diamond-cubic Ge, (111) surface plane, 6.6 Å thick hydrogen-passivated film by GGA-PBE => electron affinity (EA) 4.10 eV
GaAlN2 (#156), (11-20) surface plane, film thickness 6.3 Å by GGA-PBEsol => electron affinity (EA) 3.65 eV
GaS (#166), 2D slab, layer count 1 by r2SCAN+D3(BJ) => electron affinity (EA) 3.48 eV
B2 RbBr, (110) surface plane, film thickness 8.6 Å by GGA-PBEsol => electron affinity (EA) 1.59 eV
orthorhombic SnF2, (001) surface plane, film thickness 8.2 Å by GGA-PBEsol => electron affinity (EA) 2.19 eV
orthorhombic Sb2Se3, 2D slab, 2-layer by optB88-vdW => electron affinity (EA) 4.48 eV [measured: Sb2Se3 (Pnma): electron affinity = 4.15 eV]
w-InN, (10-10) surface plane, film thickness 15.5 Å by PBE+D3 => electron affinity (EA) 4.99 eV [measured: InN (P63mc): electron affinity = 5.7 eV]
wurtzite CdS (#186), (10-10) surface plane, film thickness 14.3 Å by PBE+D3(BJ) => electron affinity (EA) 4.53 eV [measured: CdS (P63mc): electron affinity = 4.5 eV (n-type)]
InTaS2Se2 (P21/c), (001) surface, 6.3 Å film by r²SCAN => electron affinity (EA) 4.99 eV
KSr2AsI2 (P-6m2), (11-20) surface, 4.5 Å film by HSE06@PBE => electron affinity (EA) 2.10 eV
CaF2, (111)-oriented slab, t ≈ 13 Å, outermost F atoms replaced with Br by HSE06@PBE => electron affinity (EA) 2.93 eV
h-MgO, (11-20) surface plane, film thickness 3.5 Å by GGA-PBE => electron affinity (EA) 2.50 eV [measured: MgO (Fm-3m): electron affinity = 1.2 eV]
SrLaGaO4 (#107), (100) surface plane, film thickness 5.8 Å by GGA-PBE => electron affinity (EA) 1.80 eV
vacancy-ordered double perovskite Rb2TiCl6 (#225), (111) surface plane, film thickness 5.7 Å by GGA-PBEsol => electron affinity (EA) 4.44 eV
HfS3 (P21/m), sheet, 3 layers by r²SCAN => electron affinity (EA) 4.75 eV
Sn7S2Se5 (#12), (110) surface plane, film thickness 8.1 Å by vdW-DF => electron affinity (EA) 3.90 eV
CsI3 (Pnma), (001) surface, 10.1 Å film by GGA-PBEsol => electron affinity (EA) 4.04 eV
Cs2TiBrICl4 (#107), (100) surface plane, film thickness 14.8 Å by GGA-PBE => electron affinity (EA) 4.77 eV
Al5P4As (#44), (100) surface plane, film thickness 7.8 Å by r²SCAN => electron affinity (EA) 4.20 eV
BiInSe3, neutral Se vacancy (next to 3 Bi and 3 In) in a sheet, 35-atom cell by GGA-PBEsol (remark: doubtful) => electron affinity (EA) 4.54 eV
Al3AsSb2 (P3m1), (11-20) surface, 10.6 Å film by LAK => electron affinity (EA) 4.17 eV
HfZrO4 (#65), (010) surface plane, film thickness 10.4 Å by LDA => electron affinity (EA) 4.67 eV
Si3CGe2 (I-4m2), (100) surface, 3.6 Å film by GGA-PBEsol => electron affinity (EA) 4.23 eV
Hf2ZrSeS5, 2D slab by GGA-PBE => electron affinity (EA) 5.10 eV
Ga3Te2Se (#12), 2D slab, layer count 1 by HSE06@PBE => electron affinity (EA) 3.42 eV
CdHg4Se4Te (#44), (010) surface plane, film thickness 9.0 Å by PBE+D3(BJ) => electron affinity (EA) 4.65 eV
alpha-cristobalite SiO2, (100) surface plane, film thickness 5.1 Å by GGA-PBE => electron affinity (EA) 2.93 eV [measured: SiO2 (amorphous): electron affinity = 0.9 eV (300 K, approximate)]
PbBr2 (#64), 2D slab, 2-layer by LDA => electron affinity (EA) 4.38 eV
InGa5Te6 (#8), 2D slab, 2-layer by PBE0@PBE => electron affinity (EA) 3.40 eV
24H-CdI2, 2D slab, layer count 1 by optB88-vdW => electron affinity (EA) 3.91 eV
CsKF2 (P4/mmm), (110) surface, 5.8 Å film by HSE06@PBE => electron affinity (EA) 0.71 eV
Zn2PI (#160), 2D slab, 4-layer by PBE+D3(BJ) (remark: doubtful) => electron affinity (EA) 3.02 eV